| compound | symmetry | method | mean formation energy of a set of vacancies [eV] |
|---|---|---|---|
| ZrFe3Ge2 (zirconium iron germanide) | Pnma | r2SCAN | 1.02 |
| La2Ni15In11 intermetallic | Cm | r2SCAN | 0.65 |
| CrB-type YGe | - | r2SCAN | 1.88 |
| Tc5Si3 | I4/mcm | r2SCAN | 0.73 |
| GdTl3 intermetallic | Pm-3m | r2SCAN | 0.76 |
| Zr3Ga3Al | C2/m | r2SCAN | 1.87 |
| B20 rhodium silicide | - | r2SCAN | 1.16 |
| Mn3FeAl4 intermetallic | I4/mmm | r2SCAN | 1.68 |
| LaNi intermetallic | Cmcm | r2SCAN | 1.20 |
| Dy3Cd5 | Cmmm | r2SCAN | 1.07 |
| Y4CoCu3 intermetallic | Pm | r2SCAN | 1.52 |
| Ni3Rh2 intermetallic | R-3m | r2SCAN | 1.71 |
| TaNi3Ir4 intermetallic | I4/mmm | r2SCAN | 1.80 |
| Fe5CoAl6 | P2/m | r2SCAN | 0.63 |
| Sc5Si4 | P41212 | r2SCAN | 1.63 |
| LaIr2Al9 intermetallic | I4_1/amd | r2SCAN | 0.92 |
| Ti2CuIn intermetallic | P4/mmm | r²SCAN+rVV10 | 1.83 |
| Ge1 Sc1 Si1 | Cmcm | r2SCAN | 1.66 |
| Nd2CoGe2 | C2/m | PBEsol | 1.68 |
| Pd7Cu intermetallic | Fm-3m | r2SCAN | 1.27 |
| Sc5Ga6 intermetallic | Cmmm | r2SCAN | 1.68 |
| DyTiSi (dysprosium titanium silicide) | P4/nmm | r2SCAN | 2.49 |
| chromium diantimonide (CrSb2) | C2/c | r2SCAN | 1.15 |
| CaLa2Bi2 intermetallic | P4/mbm | r2SCAN | 1.67 |